First-principles data

- amorphous InGaO_x (In/Ga = 1/2), H atom (neighbours In at 1.79 Å (which has 4 O), In at 2.27 Å (5 O); nearest O at 2.29 and 2.72 Å) at an O vacancy holding one H (charge 0; as H on metal; the missing O was bonded to 4 In; nearest metals In at 2.0 Å, In at 2.3 Å, In at 2.4 Å, Ga at 3.4 Å and Ga at 3.6 Å): DFT (r2SCAN) (remark: not checked against measurements; a learned potential made the glass; it may ionize in a larger cell; this form is never the stable one in HSE06) isotropic ¹H HFCC 25.8 MHz, ¹H hyperfine interaction along the principal axis of weakest coupling 25.3 MHz, intermediate-magnitude principal value of the ¹H hyperfine tensor 25.4 MHz, strongest principal hyperfine coupling to the hydrogen-1 nucleus 26.6 MHz
- amorphous GaZnO_x (Ga/Zn = 5/1), H atom (neighbours Ga at 1.61 Å (which has 3 O); nearest O at 2.54 and 2.57 Å; H at 1.82 Å) at an O vacancy holding two H (charge +1; as two H on metals; the missing O was bonded to 2 Ga and 1 Zn; nearest metals Ga at 1.8 Å, Ga at 2.2 Å, Zn at 2.3 Å, Ga at 2.9 Å and Ga at 3.2 Å): LAK on r2SCAN geometries (remark: a learned potential made the glass; the structure isn't a minimum in HSE06; this form is never the stable one in HSE06) isotropic ¹H HFCC 343 MHz, ¹H hyperfine interaction along the principal axis of weakest coupling 339 MHz, intermediate-magnitude principal value of the ¹H hyperfine tensor 342 MHz, strongest principal hyperfine coupling to the hydrogen-1 nucleus 349 MHz